Crystal  Space group  Functional  Formation energy per atom [eV atom⁻¹]  measured
mercury sulfide (HgS)  P63/m  r2SCAN+rVV10  -0.10  HgS (phase not stated): formation enthalpy -58.2 kJ/mol (298 K)